Compound	Space group	Theory	Result
rhombohedral Ti₃Mo₃Al₂ intermetallic	R32	r2SCAN+rVV10	plasma frequency maximized over polarization directions 2.84 eV
trigonal Nb₂CSb₂	P3̄m1	r2SCAN+rVV10	plasma frequency maximized over polarization directions 5.98 eV; mean plasma frequency ωp,∥ parallel to the layers 5.98 eV
trigonal Ti₇C₄O₄	P3̄m1	r2SCAN+rVV10	plasma frequency maximized over polarization directions 4.18 eV; ħω_p,max − ħω_p,min 3.76 eV
trigonal titanium tantalum telluride (TiTa₂Te₆)	P3̄1m	r2SCAN+rVV10	plasma frequency maximized over polarization directions 4.29 eV; mean plasma frequency ωp,∥ parallel to the layers 4.29 eV
beta-Bi₂Pd	-	r2SCAN+rVV10	plasma frequency maximized over polarization directions 6.82 eV; ħω_p,max − ħω_p,min 1.15 eV
ThC2	C2/c	r2SCAN+rVV10	plasma frequency maximized over polarization directions 5.87 eV; ħω_p,max − ħω_p,min 3.50 eV
orthorhombic Pd₂Ga intermetallic	Pnma	r2SCAN+rVV10	plasma frequency maximized over polarization directions 5.53 eV; ħω_p,max − ħω_p,min 2.06 eV
hexagonal FGT (Fe₃GeTe₂)	P6₃/mmc	r2SCAN+rVV10	plasma frequency maximized over polarization directions 3.68 eV; ω_p²(majority spin) − ω_p²(minority spin) 6.9 eV²
monoclinic molybdenum sesquisulfide (Mo₂S₃)	P2₁/m	r2SCAN+rVV10	plasma frequency maximized over polarization directions 4.64 eV
tetragonal yttrium ruthenium nitride (Y₈Ru₄N₃)	P4/mmm	r2SCAN+rVV10	plasma frequency maximized over polarization directions 4.86 eV; ħω_p,max − ħω_p,min 3.84 eV
trigonal Ta₂CSb₂	P3̄m1	r2SCAN+rVV10	plasma frequency maximized over polarization directions 6.47 eV; mean plasma frequency ωp,∥ parallel to the layers 6.47 eV
tetragonal lanthanum copper phosphide (LaCuP₂)	I4/mmm	r2SCAN+rVV10	plasma frequency maximized over polarization directions 5.72 eV; ratio of the second-smallest to the smallest plasma frequency 5.7